Calculated properties

RPBE predicts that Cu at the coincidence interface of Al(111) with Ti-terminated TiN(111) (one solute atom per 0.90 nm², matched at 13:12 surface cells, rotated by 16.1°, TiN strained by -1.7% and -1.7%) (remark: the same calculation in r2SCAN missed its lab check; an idealized interface, with no sites tried inside the TiN; the fracture surfaces are metastable; a lower, rearranged form isn't counted; the conductor would break within itself first) has a Rice-Wang change in the work of separation per solute atom (negative if embrittling) (solute on the TiN fracture surface) of 0.22 eV.